Computed values

DFT-r2SCAN run on ScZrRu2(110) [Fm-3m], 9.0 Å film finished: mean distance to the nearest neighbour = 2.703 Å, distance between the film's outermost nuclei = 6.989 Å, shortest distance between two atoms = 2.671 Å
DFT-PBEsol run on Ta4CS5(100) [C2/m], 14.6 Å film finished: work function = 4.18 eV
r2SCAN+SOC run on TiV2Ru(110) [F-43m], 4.2 Å film finished: surface energy = 2.53 J/m²
HISS run on BaVF6(11-20) [R-3m], 3.7 Å film finished: largest spin moment on one atom = 0.838 μB
DFT-HSE06 run on PtB [I4/mmm] finished: calculated band gap = 0.00 eV
optB88-vdW run on W3S2 [I4/mmm] finished: density of states within about 0.4 eV of the Fermi level = 0.732 states/eV per atom
PET-OMat-S (machine-learned potential) run on Ir3Ni [Pmmm] finished: lowest optical phonon at the zone centre (negative if imaginary) = 105.1 cm⁻¹
DFT-HSE06 run on Cd4HgSeTe4 [P1], point defect Ga_Cd (site 4 of 4), 1 in 12 finished: calculated widest gap near the Fermi level = 0.757 eV, calculated gap between filled and empty levels = 0.000 eV